DFT results

- Ag₆MgSc₅ (Immm): r2SCAN shear modulus G 32.3 GPa, tensile modulus 86.0 GPa, Poisson's ratio 0.33, mass density 6.31 g/cm3, hydrostatic bulk modulus 83.9 GPa, universal anisotropy 1.2
- Ca₂CuN (Cmcm): r2SCAN shear modulus G 32.2 GPa, tensile modulus 80.9 GPa, Poisson's ratio 0.26, mass density 3.43 g/cm3, hydrostatic bulk modulus 54.1 GPa, universal anisotropy 0.24